Calculated properties

PbTl₂F₄ (P4/nmm) by r2SCAN+rVV10 => theoretical lowest direct bandgap 3.37 eV
Cs2PbCuF6 (I4/mmm) by r²SCAN => net magnetization 0.00 μB per atom